Computed values

wurtzite AlN in P6₃mc, No. 186, C_N–Zr_Al pair, charge -1, spin 1/2, about Cs symmetry, nucleus: Al with 4 N at 1.87 to 1.93 Å, 2.91 Å from the atom with the most spin, mean of 2 alike
functional: HSE06
remark: the isotropic part lacks core polarization
²⁷Al principal hyperfine constant A_ii (smallest in magnitude): 2.35 MHz
intermediate-magnitude principal component of A(²⁷Al): -4.20 MHz
largest-magnitude principal component of A(²⁷Al): -5.09 MHz